Computed values

CaH₄HgO₄, two-dimensional structure by optB88-vdW => ionization potential 4.68 eV
CuI, sheet by LDA => ionization potential 4.82 eV
GeSb₂SeTe₃, two-dimensional structure, +3.6% uniaxial strain in its plane, at right angles to a shortest lattice vector, other dimensions held by PBE (remark: doubtful) => ionization potential 5.84 eV
platinum ditelluride, two-dimensional structure by PBE => ionization potential 4.80 eV